Simulation summary

Task: estimate the DFT-r2SCAN result for Th2Ni17-type Gd2Zn17.
Answer: Zn–Zn nearest-neighbor distance 2.52 Å and minimum Gd–Zn interatomic distance 3.04 Å

Task: estimate the DFT-r2SCAN result for SrPdAgSi2 [I-4m2].
Answer: volume 19 A^3/atom

Task: estimate the DFT-r2SCAN result for La2WO6 [P212121].
Answer: electron effective mass along the b axis 2.2 mₑ, electron effective mass along [100] 3.5 mₑ and electron effective mass along [001] 6.7 mₑ

Q: What does DFT-HSE06 give for Ca5P3H [P6_3/mcm]?
A: The calculated band-gap energy is 1.3 eV.

Q: What does DFT-r2SCAN give for La4AuAl [P2_1/m]?
A: The real part of the dielectric function at 633 nm is -9.8 and the dielectric loss factor ε″ at 633 nm wavelength is 23.

Q: What does r2SCAN+rVV10 give for HNO3 [P2_1/c]?
A: The calculated band-gap energy is 4.4 eV.

Task: estimate the r2SCAN+rVV10 result for VS4At [P-1].
Answer: largest sphere-integrated spin magnetic moment 0.83 μ_B

Q: What does DFT-r2SCAN give for Gd2RuSi2 [C2/m]?
A: The minimum Ru–Si interatomic distance is 2.38 Å and the minimum Gd–Si interatomic distance is 2.94 Å.

Task: estimate the r2SCAN+rVV10 result for Sr4AlBi4 [P42/nmc].
Answer: reflectivity for light of wavelength 450 nm 37 %, reflectivity for light of wavelength 550 nm 33 %, reflectivity for light of wavelength 633 nm 30 % and reflectivity for light of wavelength 650 nm 30 %

Q: What does DFT-r2SCAN give for Ba2B2O5 [P2_1/c]?
A: The band gap pressure coefficient is 59.0 meV/GPa, the calculated derivative of the band gap with respect to ln V is -3.48 eV, the calculated volume deformation potential of the minimum direct band gap is -3.73 eV and the bulk modulus −V(∂P/∂V) is 59.1 GPa.

Task: estimate the DFT-r2SCAN result for Th2Ru6C5 [P4/mbm].
Answer: reflectivity for light of wavelength 450 nm 47 %, reflectivity for light of wavelength 550 nm 49 %, reflectivity for light of wavelength 633 nm 54 % and reflectivity for light of wavelength 650 nm 54 %

Q: What does DFT-r2SCAN give for Y4P3S [I4/mmm]?
A: The average atomic basin volume of yttrium from Bader analysis is 15.0 Å3, the average atomic basin volume of phosphorus from Bader analysis is 30.6 Å3 and the average atomic basin volume of sulfur from Bader analysis is 27.7 Å3.